{"compound": "amorphous Hf2Si2O5N2", "system": "reaction Hf-O + HBr → Hf-Br + H-O of one molecule with one Hf-O bond, at one 2.02 Å bond picked for a low transition state, with the attacked Hf bonded to 3 O and 2 N, and the leaving O to 1 Si and 1 Hf at an angle of 104° to the bond", "method": "r²SCAN+rVV10", "remark": "a learned potential made the glass; the attacked bond doesn't fully break", "zero-point correction to the transition-state energy (relative to the free gas and the empty glass) [eV]": 0.02, "zero-point correction to the reaction energy (from the free gas and the empty glass) [eV]": 0.14}
{"compound": "Ta2O5 glass", "system": "reaction Ta-O + H2S → Ta-SH + H-O of one molecule with one Ta-O bond, at a typical Ta–O–Ta linkage of 167°, breaking bond 2.02 Å, target Ta bonded to 6 O, leaving O to 2 Ta", "method": "r²SCAN+rVV10", "remark": "a learned potential made the glass; the attacked bond doesn't fully break", "zero-point correction to the transition-state energy (relative to the free gas and the empty glass) [eV]": 0.04}